Calculated properties

We ran harmonic transition-state theory on r²SCAN+rVV10//rev-vdW-DF2 on the cleavage of surface-bound SiI into iodine and silicon adatoms on the Si-terminated (111) face of TiSi2 in the C54 structure (remark: the same calculation in rev-vdW-DF2 missed its lab check on barriers; the saddle is mainly another motion than the bond's breaking) and found that its log10 of the forward rate constant in s⁻¹ at 200 °C is 8.5, its log10 of the forward rate constant in s⁻¹ at 300 °C is 9.1 and its log10 of the forward rate constant in s⁻¹ at 400 °C is 9.6.
When tantalum at the silicon position (Ta_Si) in CoSi2 in Fm-3m is calculated with r2SCAN, the Bader charge on Ta is 1.36 e, the Ta magnetic moment is 0.0 μ_B, the relaxation volume ΔV_rel is 8.7 Å³, the shortest Ta-Co interatomic distance is 2.36 Å and the shortest Ta-Si interatomic distance is 2.71 Å.
When a Pca2_1 Hf0.5Zr0.5O2(001) ferroelectric capacitor with Si-terminated CoSi2(001) electrodes under short-circuit boundary conditions (thickness 6 cation planes, ordered alloy, CoSi2 (fluorite structure) strained to the film, abrupt single-domain model, P relative to cubic fluorite) is calculated with r²SCAN+rVV10 (remark: not checked against measurements; the electrode is strained by up to 5.1%; the film is so thin that its interfaces distort its middle), the out-of-plane polarization at the film center normalized to the bulk value is 100 %.
When bcc Mo(100) roughened by 0.5 monolayer of its own atoms on random lattice sites (averaged over 2 configurations, surface cell area 159 Å²) is calculated with r2SCAN (remark: not checked against measurements; the bare face reconstructs in this cell), the fraction of reflected electrons with conserved in-plane wavevector is 0.32 and the fraction of electrons reflected into a different band is 0.45.
When Au3In in Pmmn (top-surface normal (011), J ∥ [100], single crystal, p = 0, b > a setting) is calculated with r²SCAN + a Boltzmann size-effect model (remark: not checked against measurements; its bulk resistivity comes from a calculation that missed its lab check), the ρ_film (5 nm, 295 K) is 17.5 uOhm cm, the ρ_film (10 nm, 295 K) is 13.3 uOhm cm and the ρ_film (20 nm, 295 K) is 11.1 uOhm cm.
We ran transition-state theory on r²SCAN+rVV10 on the reaction Mo(CO)6 → Mo(CO)6* (between the inhibitors) at a full inhibitor layer of isopropanol (bound by iPrOH → C3H7O* + ½ H2; 4.0 per nm²) on bare (110) face of tungsten (1.48 nm² supercell, gas pressure 10 Pa) (remark: not checked against measurements; from a constrained structure, not a true saddle; the inhibitors move aside, over an unknown barrier; the top may be a constrained point on the way into the layer; with estimated vibrations) and found that its activation energy of the reaction from the adsorbed state, from the local Arrhenius slope at 250 °C is 1.13 eV, its log10 of the attempt frequency for reaction from the adsorbed state in s⁻¹ at 250 °C is 10.4, its log10[k(250 °C)/s⁻¹] for the adsorbed precursor state reacting is -0.5, its log10 of the rate constant of the reverse reaction in s⁻¹ at 250 °C is -24.2 and its log10 of the reactive sticking probability at 250 °C is -13.7.
When the aqueous oxidation of the Ge-Si bond of Ge(SiH3)F2-SiH3 (a cluster model of SiGe) by peracetic acid (3 further explicit waters, etchant at 1 mol/L, multistep oxidation) is calculated with ωB97M-V/C-PCM//B3LYP-D4 (remark: this method missed its lab check; the change with temperature is unreliable; ωB97M-V's barriers for Ge and SiGe are far above those from measured etch rates), the log10 of the Eyring rate constant per bond (s⁻¹) at 80 °C and 1 M etchant is 0.5.
We ran scalar-relativistic r²SCAN on an isolated pair of neutral H and Cs atoms (lowest electronic state found) and found that its HOMO level at 0.6 Å separation is -2.83 eV, its HOMO level at 0.7 Å separation is -2.68 eV, its HOMO level at 0.8 Å separation is -2.60 eV, its HOMO level at 0.9 Å separation is -2.64 eV, its HOMO level at 1 Å separation is -2.65 eV and its HOMO level at 1.1 Å separation is -2.58 eV.